Simulation summary

orthorhombic Au5Ag4In2 in Pbam by PBEsol => bulk modulus K 118 GPa
cubic HfTa in Pm-3m by RPA@r2SCAN => ΔE_mix vs. Im-3m Ta and Im-3m Hf 97.09 meV per atom
Cu2ZnSiSSe3 in Cm, (010) surface, 15.4 Å film by HSE06 => computed lowest direct bandgap 2.114 eV
La2AgCu, slab model of the (110) surface, thickness ≈ 8 Å, Au substituted for the outermost Ag by PBEsol (remark: doubtful) => average DOS within approximately ±0.2 eV of the Fermi level 1.099 states/eV per atom
trigonal BeZnTe2 in P3m1, neutral tellurium self-interstitial, supercell of 36 atoms by HSE06 => computed widest gap in the density of states around E_F 2.180 eV, computed energy gap between occupied and unoccupied states 2.180 eV
CuBC4N4 in P-43m, Ga substituting for C, 1 in 16 by r2SCAN => total spin magnetic moment of the cell 1 μ_B, highest spin moment of any atom 0.410 μ_B
monoclinic Ga6As5Sb in Cm by GFN1-xTB (tight binding) => V/N 26.2 Å³/atom
Al5PSb4 in I-4, (100) surface, 4.7 Å film by LDA (remark: doubtful: it includes the strain energy of another functional's geometry) => surface energy per unit area 0.93 J/m²
tetragonal Nb6VPd in I4/mmm, (100)-oriented surface, t_film = 9.1 Å by PBEsol => E_vac − E_F 4.45 eV
orthorhombic RuWO5 in Pmma, (100)-oriented surface, t_film = 9.6 Å by r2SCAN => surface energy per unit area 1.00 J/m²
tetragonal Mg2ZrPt3 in P4/mmm, scandium incorporated on the zirconium sublattice, 1 in every 4 substituted by LAK => average DOS within approximately ±0.4 eV of the Fermi level 0.431 states/eV per atom
rhombohedral BaLa3 in R-3m, (10-10)-oriented surface, t_film = 10.8 Å by PBEsol => computed bandgap 0.00 eV
Al3In5O12 in Imm2 by SevenNet-0 (machine-learned potential) => V/N 12.1 Å³/atom
orthorhombic GaBAsSb in Pmm2, neutral antisite antimony on the gallium sublattice, supercell of 32 atoms by optB88-vdW => average DOS within approximately ±0.4 eV of the Fermi level 0.181 states/eV per atom
V3PO7, (11-20) film, about 8 Å thick (on the ordered crystal's own axes) by PBEsol+U => electron affinity χ 3.68 eV
tetragonal MgVRu2 in P4/mmm by r2SCAN => average DOS within approximately ±0.2 eV of the Fermi level 0.647 states/eV per atom, average v_F 3.999 10⁵ m/s